Computed values

Formula & Space group & Case & Method & Remark & Result \\
\hline
ordered GeSe₀.₈₇₅S₀.₁₂₅ & P1̄ & holes & r²SCAN + spin-orbit coupling & The undoped crystal's own electrons and holes change the coefficient by 10 μV/K or more up to 10¹⁸ per cm³ at 900 K, and the second set's often at heavier doping and lower temperature too. Those values hang on the gap, and on giving electrons and holes the same relaxation time. r2SCAN usually makes a gap too narrow. HSE06 gives these bands a gap of 1.39 eV & largest ratio of power factor to scattering time at 300 K with a thermopower of at least 100 μV/K in magnitude 9.0 ×10¹⁰ W/(m K² s) \\
MgZn₂Te₃ & Cc & holes & r²SCAN + spin-orbit coupling & - & (PF/τ)_max (300 K) 6.4 ×10¹⁰ W/(m K² s); (PF/τ)_max (600 K) 18 ×10¹⁰ W/(m K² s); (PF/τ)_max (900 K) 32 ×10¹⁰ W/(m K² s) \\
BiMgO₂F & P4mm & holes & r²SCAN + spin-orbit coupling & - & (PF/τ)_max (300 K) 35 ×10¹⁰ W/(m K² s); (PF/τ)_max (600 K) 82 ×10¹⁰ W/(m K² s); (PF/τ)_max (900 K) 110 ×10¹⁰ W/(m K² s) \\
KZn₄Sb₃O₁₂ & R3 & holes & r²SCAN + spin-orbit coupling & The holes are so heavy that they may hop rather than move in bands, which the calculation assumes & (PF/τ)_max (300 K) 12 ×10¹⁰ W/(m K² s); (PF/τ)_max (600 K) 14 ×10¹⁰ W/(m K² s); (PF/τ)_max (900 K) 13 ×10¹⁰ W/(m K² s) \\
AgAl₃As₂Te₂ & P4̄m2 & holes & HSE06 + spin-orbit coupling & - & (PF/τ)_max (300 K) 36 ×10¹⁰ W/(m K² s); (PF/τ)_max (600 K) 56 ×10¹⁰ W/(m K² s); (PF/τ)_max (900 K) 68 ×10¹⁰ W/(m K² s) \\
SmOBr & P4/nmm & electrons & HSE06 & - & (PF/τ)_max (300 K) 24 ×10¹⁰ W/(m K² s); (PF/τ)_max (600 K) 60 ×10¹⁰ W/(m K² s); (PF/τ)_max (900 K) 91 ×10¹⁰ W/(m K² s) \\
Cs₂Te₂ & Pbam & holes & r²SCAN + spin-orbit coupling & The undoped crystal's own electrons and holes change the coefficient by 10 μV/K or more up to 10¹⁸ per cm³ at 900 K, and the second set's often at heavier doping and lower temperature too. Those values hang on the gap, and on giving electrons and holes the same relaxation time. r2SCAN usually makes a gap too narrow. HSE06 gives these bands a gap of 1.74 eV & (PF/τ)_max (300 K) 7.2 ×10¹⁰ W/(m K² s); (PF/τ)_max (600 K) 20 ×10¹⁰ W/(m K² s); (PF/τ)_max (900 K) 28 ×10¹⁰ W/(m K² s) \\
LaSnSbO₆ & P312 & electrons in the conduction band & r²SCAN + spin-orbit coupling & - & (PF/τ)_max (300 K) 2.8 ×10¹⁰ W/(m K² s); (PF/τ)_max (600 K) 7.6 ×10¹⁰ W/(m K² s); (PF/τ)_max (900 K) 13 ×10¹⁰ W/(m K² s) \\
Ba₄BiAsO & I4mm & electrons in the conduction band & HSE06 + spin-orbit coupling & - & largest ratio of power factor to scattering time at 900 K with a thermopower of at least 100 μV/K in magnitude 12 ×10¹⁰ W/(m K² s) \\
β-diplatinum silicide & - & holes & HSE06 + spin-orbit coupling & - & (PF/τ)_max (300 K) 1.7 ×10¹⁰ W/(m K² s); (PF/τ)_max (600 K) 6.6 ×10¹⁰ W/(m K² s); (PF/τ)_max (900 K) 13 ×10¹⁰ W/(m K² s) \\
Na₄P₂S₆ (sodium hexathiohypodiphosphate) & C2/m & electrons in the conduction band & HSE06 + spin-orbit coupling & - & largest ratio of power factor to scattering time at 300 K with a thermopower of at least 100 μV/K in magnitude 4.1 ×10¹⁰ W/(m K² s) \\
BaGe₂P₂ & P4₂mc & holes & HSE06 + spin-orbit coupling & - & largest ratio of power factor to scattering time at 300 K with a thermopower of at least 100 μV/K in magnitude 2.2 ×10¹⁰ W/(m K² s); largest ratio of power factor to scattering time at 600 K with a thermopower of at least 100 μV/K in magnitude 7.1 ×10¹⁰ W/(m K² s) \\
SrCl₂·6H₂O & P321 & holes & HSE06 + spin-orbit coupling & - & (PF/τ)_max (300 K) 13 ×10¹⁰ W/(m K² s); (PF/τ)_max (600 K) 21 ×10¹⁰ W/(m K² s); (PF/τ)_max (900 K) 22 ×10¹⁰ W/(m K² s) \\
Cu2SiO3 & Cmc21 & electrons & r²SCAN + spin-orbit coupling & - & (PF/τ)_max (300 K) 4.0 ×10¹⁰ W/(m K² s); (PF/τ)_max (600 K) 11 ×10¹⁰ W/(m K² s); (PF/τ)_max (900 K) 20 ×10¹⁰ W/(m K² s) \\
GeSe₂ (germanium(IV) selenide) & Ibam & holes & HSE06 + spin-orbit coupling & - & (PF/τ)_max (300 K) 15 ×10¹⁰ W/(m K² s); (PF/τ)_max (600 K) 31 ×10¹⁰ W/(m K² s); (PF/τ)_max (900 K) 41 ×10¹⁰ W/(m K² s) \\
AgZn₂AlSe₄ & I4̄2m & electrons in the conduction band & HSE06 + spin-orbit coupling & - & (PF/τ)_max (300 K) 1.6 ×10¹⁰ W/(m K² s); (PF/τ)_max (600 K) 4.3 ×10¹⁰ W/(m K² s); (PF/τ)_max (900 K) 7.6 ×10¹⁰ W/(m K² s) \\
ScIn(BO3)2 & R-3 & holes & HSE06 + spin-orbit coupling & - & (PF/τ)_max (300 K) 21 ×10¹⁰ W/(m K² s); (PF/τ)_max (600 K) 46 ×10¹⁰ W/(m K² s); (PF/τ)_max (900 K) 58 ×10¹⁰ W/(m K² s) \\
SnGe3Te4 & Pmn21 & holes & r²SCAN + spin-orbit coupling & The undoped crystal's own electrons and holes change the coefficient by 10 μV/K or more up to 10¹⁸ per cm³ at 600 K and up to 10¹⁹ at 900 K, and the second set's often at heavier doping and lower temperature too. Those values hang on the gap, and on giving electrons and holes the same relaxation time. r2SCAN usually makes a gap too narrow. HSE06 gives these bands a gap of 0.64 eV & largest ratio of power factor to scattering time at 300 K with a thermopower of at least 100 μV/K in magnitude 19 ×10¹⁰ W/(m K² s) \\
NaSCN (sodium sulfocyanate) & Pnma & electrons in the conduction band & HSE06 + spin-orbit coupling & - & (PF/τ)_max (300 K) 19 ×10¹⁰ W/(m K² s); (PF/τ)_max (600 K) 44 ×10¹⁰ W/(m K² s); (PF/τ)_max (900 K) 59 ×10¹⁰ W/(m K² s) \\
Sr₂MgSb₂ & Cmc2₁ & holes & HSE06 + spin-orbit coupling & - & (PF/τ)_max (300 K) 5.2 ×10¹⁰ W/(m K² s); (PF/τ)_max (600 K) 14 ×10¹⁰ W/(m K² s); (PF/τ)_max (900 K) 22 ×10¹⁰ W/(m K² s) \\
LaZr₃F₁₅ & R3m & holes & HSE06 + spin-orbit coupling & The holes are so heavy that they may hop rather than move in bands, which the calculation assumes & (PF/τ)_max (300 K) 2.7 ×10¹⁰ W/(m K² s); (PF/τ)_max (600 K) 2.9 ×10¹⁰ W/(m K² s); (PF/τ)_max (900 K) 2.8 ×10¹⁰ W/(m K² s) \\
CsV₃O₈ (caesium trivanadate) & P2₁/m & electrons in the conduction band & HSE06 + spin-orbit coupling & - & (PF/τ)_max (300 K) 6.6 ×10¹⁰ W/(m K² s); (PF/τ)_max (600 K) 11 ×10¹⁰ W/(m K² s); (PF/τ)_max (900 K) 13 ×10¹⁰ W/(m K² s) \\
CaTiSiO₅ (calcium titanosilicate) & C2/c & electrons in the conduction band & r²SCAN + spin-orbit coupling & - & (PF/τ)_max (300 K) 20 ×10¹⁰ W/(m K² s); (PF/τ)_max (600 K) 42 ×10¹⁰ W/(m K² s); (PF/τ)_max (900 K) 52 ×10¹⁰ W/(m K² s) \\
Rb₃TlO₃ & P2₁/c & electrons in the conduction band & r²SCAN + spin-orbit coupling & - & (PF/τ)_max (300 K) 2.8 ×10¹⁰ W/(m K² s); (PF/τ)_max (600 K) 7.6 ×10¹⁰ W/(m K² s); (PF/τ)_max (900 K) 13 ×10¹⁰ W/(m K² s) \\